First-principles data

Crystal; Symmetry; System; Theory; Upper cut-off frequency enclosing 50% of the integrated spectral thermal conductivity κ(ω) [1/cm]; Upper cut-off frequency enclosing 90% of the integrated spectral thermal conductivity κ(ω) [1/cm]
Mg3Al2Si3O12; Ia-3d; evaluated at temperature T = 600 K; r2SCAN; 144; 570
xilingolite (Pb3Bi2S6); -; evaluated at temperature T = 300 K; r2SCAN+rVV10; 31; 135
Pd5Al3 intermetallic; Pbam; evaluated at temperature T = 300 K; r2SCAN; 64; 140
ditantalum silicide; I4/mcm; evaluated at temperature T = 300 K; r2SCAN; 106; 145
KHoP4O12; C2/c; evaluated at temperature T = 600 K; r2SCAN; 70; 743
In2GeS; I-42d; evaluated at temperature T = 300 K; r2SCAN+rVV10; 36; 85
Na3AuO2; P42/mnm; at 300 K; r2SCAN; 39; 203
FeAl6 intermetallic; Cmcm; evaluated at temperature T = 600 K; r2SCAN; 96; 272
Ba3SmInS6 (barium samarium indium sulfide); R-3c; evaluated at temperature T = 600 K; r2SCAN+rVV10; 35; 128
MgPTe3; C2/m; evaluated at temperature T = 300 K; r2SCAN+rVV10; 32; 64
Cu2HgSiSe4; I-42m; evaluated at temperature T = 300 K; r2SCAN; 22; 75
CuMnHfS4 (copper manganese hafnium sulfide); Imma; evaluated at temperature T = 300 K; r2SCAN; 35; 101
InRh5S8 (indium rhodium sulfide); F-43m; evaluated at temperature T = 600 K; r2SCAN; 58; 161
MnCrVS4 (manganese chromium vanadium sulfide); Cm; evaluated at temperature T = 300 K; r2SCAN; 63; 150
MnHfSnO6 (manganese hafnium tin oxide); P4_2nm; evaluated at temperature T = 300 K; r2SCAN+U; 73; 198
La3AgGeTe7; P6_3; evaluated at temperature T = 300 K; r2SCAN+rVV10; 25; 64